Calculated properties

compound, symmetry, case, experiment, method, remark, result
cubic barium metastannate, -, "Sr incorporated on the Ba sublattice (Sr(Ba)), 1 out of 8", undoped BaSnO3 (Pm-3m): band gap = 3.0 eV, AM05, -, computed maximum gap around the Fermi energy 0.276 eV; computed E_gap (HOMO-LUMO) 0.276 eV
Li5CuNb2S8, P-4m2, far pair, -, HSE06, -, computed maximum gap around the Fermi energy 3.146 eV; computed E_gap (HOMO-LUMO) 3.146 eV
Ge₂SiN₄, "R3m, rhombohedral", "neutral O interstitial defect (Oᵢ), 28-site supercell", -, HSE06@PBE, -, computed maximum gap around the Fermi energy 2.591 eV; computed E_gap (HOMO-LUMO) 2.591 eV
CaCH2O3Cl, C2/m, "Te substituting for Cl, 1 in 4", -, HSE06@PBE, doubtful, computed maximum gap around the Fermi energy 1.686 eV